Computed values

When Y2AuTe (Cmcm) is calculated with HSE, the calculated VBM–CBM gap is 0.00 eV.
We ran r²SCAN on the Rb2ThMo3O12(110) surface (C2/c) and found that its surface energy per unit area is 0.23 J m⁻².
When Ti3O3N2 (Cmcm) is calculated with DD-r²SCANH, the DD-r²SCANH direct–fundamental gap difference Eg,dir − Eg is 0.11 eV.
We ran r²SCAN+rVV10 on the Ca4PdO6(21-31) surface (R-3c) and found that its surface energy per unit area is 1.49 J m⁻².
When Y2ZrO5 (Pnma) is calculated with DD-r²SCANH with spin-orbit coupling, the DD-r²SCANH direct–fundamental gap difference Eg,dir − Eg is 0.00 eV.
We ran Boltzmann equation in r²SCAN+rVV10 on Ba2CdTe3 (Pnma) (temperature: 600) and found that its mean relative phonon linewidth at 600 K (BTE, r2SCAN) is 5.02 %.
We ran r²SCAN on the (010) surface of Th3In2C (Cmmm) and found that its surface energy per unit area is 0.90 J m⁻².
When MgV2O5 (Cmcm) is calculated with r²SCAN+U, the ΔEf is -2.63 eV/atom.
When CuGeAsS (Pmn2_1) is calculated with r²SCAN, the average volume per atom is 20.1 Å^3/atom.
We ran a model fitted to full electron-phonon transport (PBEsol, on bands fitted to HSE06's) on chalcopyrite-type LiPN2 and found that its optimal orientation-averaged n-type S²σ from a model fitted to full e-ph matrix elements is 9.7 μW/(cm K²).
We ran r²SCAN+rVV10 on hexagonal barium zirconium selenide (P6_3/mmc) and found that its net spin moment is 0.00 Bohr magnetons per atom.
When ScInTe3 (Cmc2_1) (start: r²SCAN, carriers: holes) is calculated with G0W0 from r²SCAN, with spin-orbit coupling where it matters, averaged at 300 K, over all directions, the average effective mass of holes in one-shot GW is 0.43 m_e.
We ran strained cells' levels (r²SCAN, without spin-orbit coupling) on K2ZnSnTe4 (I-42m) and found that its valence-band deformation potential is 0.9 eV.
When Li5NbO5 (C2/m) is calculated with HSE, the lattice contribution to the thermal conductivity at 300 K, maximum over all directions (Boltzmann transport, HSE06) is 5.41 W m⁻¹ K⁻¹.
When the (10-11) surface of SrMg2As2 (P-3m1) is calculated with r²SCAN, the E_vac − E_VBM is 3.94 eV.
When ScHf2N3 (P-3m1) is calculated with the Boltzmann equation for a metal (r²SCAN, scaled by Ziman's formula, with PBEsol's spin-orbit correction), the r2SCAN Ziman electron-phonon resistivity at 77 K, SOC-corrected where applicable is 1.58 μΩ-cm.